* In3AsSb2 (P-3m1), P-3m1 order with 17% unlike pairs: DFT (r2SCAN) formation energy -0.08 eV/atom
* O6Pb3Sn (R3): r2SCAN+rVV10 formation energy -1.42 eV/atom